## bare W(100) slab, one impact of a neutral 15 eV He atom, incident along the normal, on a line that passes 1.08 Å from W at the top and 1.44 Å from W 1.5 Å below the top, slab at 0 K
r2SCAN molecular dynamics results
remark: one trajectory, not a mean
greatest depth of the He (below the host's highest atom, negative above it): 0.36 Å
closest approach of the projectile to any W atom: 1.20 Å
greatest recoil energy of any of the slab's W atoms: 0.93 eV

## amorphous InGaZnO4 cooled from the melt at 270 K/ps, O atom (neighbours In at 2.02 Å (which has 5 O), In at 2.16 Å (5 O), In at 2.25 Å (5 O); 2.64 Å from the defect) at an O vacancy (charge +1; the missing O was bonded to 3 In and 1 Ga; nearest metals In at 2.1 Å, In at 2.3 Å, Ga at 2.7 Å, In at 2.8 Å and In at 3.6 Å)
HSE06 on r2SCAN geometries results
remark: a learned potential made the glass; it may ionize in a larger cell; this form is never the stable one in HSE06
net s spin on the atom (in its PAW sphere): 0.011 electrons
net p spin on the atom (in its PAW sphere): 0.055 electrons

## amorphous 1:1:2 indium-gallium-zinc oxide, Ga atom (neighbours O at 1.79, 1.81 and 1.82 Å; nearest metal In at 2.85 Å; 1.85 Å from the defect) with the most spin in its sphere at an O vacancy (charge +1; the missing O was bonded to 1 In and 2 Ga; nearest metals Ga at 1.8 Å, In at 2.3 Å, Ga at 3.0 Å, Zn at 3.1 Å and Ga at 3.4 Å)
HSE06 on r2SCAN geometries results
remark: not checked against measurements; a learned potential made the glass; it may ionize in a larger cell; this method's Ga and In couplings were 30 to 70% too small in two measured radicals; the isotropic part lacks core polarization; this form is never the stable one in HSE06
isotropic ⁶⁹Ga hyperfine coupling: 1132 MHz
principal ⁶⁹Ga hyperfine value (smallest in size): 1081 MHz
principal ⁶⁹Ga hyperfine value (middle in size): 1083 MHz
principal ⁶⁹Ga hyperfine value (largest in size): 1233 MHz

## bare Ir(111), C atom (bonded to 3 H and Al, and to Ir of the surface) of intact adsorbed AlMeCl2, coverage 0.98 per nm²
r2SCAN on r2SCAN+rVV10 geometries results
Bader charge of C (ground state): -0.41 e
Bader charge of C (with the core hole, counting its charge): -1.22 e
adsorbate's gain of Bader electrons with the core hole (which overstates the charge transfer): 0.68

## amorphous 1:1:4 indium-gallium-zinc oxide, Zn atom (bonded to 5 O; 2.67 Å from the defect) at an O vacancy holding two H (charge +2; as one H on metal and a hydroxyl; the missing O was bonded to 2 Ga and 1 Zn; nearest metals Ga at 1.8 Å, Zn at 1.9 Å, Ga at 2.0 Å, Ga at 3.2 Å and Ga at 3.4 Å)
HSE06 on r2SCAN geometries results
remark: such values missed their lab check; a learned potential made the glass
quadrupole coupling C_Q of ⁶⁷Zn: 8.9 MHz

## a-Si3N4 surface bearing 4.3 NH2 groups and 4.3 NH groups per nm², reaction [C2H3O2]* + Ti(NMe2)4 → NMe2* + [C2H3O2]Ti(NMe2)3 (Ti(NMe2)4 = tetrakis(dimethylamido)titanium) at a full inhibitor layer of acetic acid (bound by AcOH + NH2* → C2H3O2* + NH3; 4.3 per nm²), 1.16 nm² cell, gas at 10 Pa
transition-state theory on r2SCAN+rVV10 results
remark: not checked against measurements; its edge-sharing tetrahedra may be unusually reactive; one patch of a glass that a learned potential made; the slab has a lower form; with estimated vibrations
log10 of the prefactor of the reaction from the adsorbed state in s⁻¹ (250 °C): 10.2
log10 of the rate constant of the reaction from the adsorbed state in s⁻¹ (250 °C): -17.6

## single gas-phase pair of neutral Ti and Se atoms, lowest electronic state found, relative to the separate atoms
scalar-relativistic Hartree-Fock results
remark: not checked against measurements
interaction energy (2 Å apart): -0.430 eV

## *CH3CHCH → *CH3CCH + *H on the Al/Co-terminated CoAl(110) facet
optB88-vdW//rev-vdW-DF2 results
remark: not checked against measurements
reaction energy (each species adsorbed separately): -0.71 eV

## monoclinic zirconium oxide, Ba_Zr center, charge -2
r²SCAN results
remark: such values missed their lab check; HSE06 may give another structure
initial-state O 1s binding-energy shift from the perfect crystal (one atom 3.5 Å from the defect's centre): -0.21 eV
initial-state O 1s binding-energy shift from the perfect crystal (one atom 3.6 Å from the defect's centre, the lower in value of 2 sorts there): -0.26 eV
initial-state O 1s binding-energy shift from the perfect crystal (one atom 3.6 Å from the defect's centre, the higher in value of 2 sorts there): -0.17 eV
initial-state O 1s binding-energy shift from the perfect crystal (one atom 4.7 Å from the defect's centre): -0.75 eV

## SrNi2Al9 [P6/mmm], r2SCAN structure
GGA-PBEsol results
product ρλ of resistivity and mean free path (constant mean free path, along a): 20.4 ×10⁻¹⁶ Ω m²
product ρλ of resistivity and mean free path (constant mean free path, along c): 15.2 ×10⁻¹⁶ Ω m²
product ρλ of resistivity and mean free path (constant mean free path, from the conductivity's mean over directions): 18.3 ×10⁻¹⁶ Ω m²

## one Ag atom on free-standing monolayer 1H-WSe2 with two Se vacancies, one in each face and as close as they can be
HSE06+rVV10 on r2SCAN+rVV10 geometries results
remark: not checked against measurements
barrier to pass through the sheet from where it lands: 3.15 eV

## GaAs [F-43m], perfect 60° dislocation, Burgers vector 1/2⟨110⟩, line along ⟨110⟩, glide plane (111), core structure: Ga core: glide set, with a 5/7 ring and a single period; As core: glide set, with a 5/7 ring and its core atoms paired along the line, dipole array with cores 20 Å apart
HSE06 on r2SCAN geometries results
remark: the same calculation in r2SCAN missed its lab check
core energy above that of the lowest structure in r2SCAN (mean of the As and Ga cores): 0.023 eV/Å